According to r2SCAN, the recoil ejection of Br from the surface of (0001) surface of ruthenium, initially bare, with 1.3 bromine atoms added per square nanometer (momentum imparted along the outward normal to the topmost atom, Br, held to the surface by 3 Br-Ru bonds, 0.76 nm² surface cell at 0 K) has a mean length of its Br-Ru bonds to the surface before the kick of 2.61 Å, an atoms-in-molecules (AIM) charge on the kicked Br before the impulse of -0.35 e and an average Bader charge on the bonded Ru neighbours prior to recoil of 0.04 e.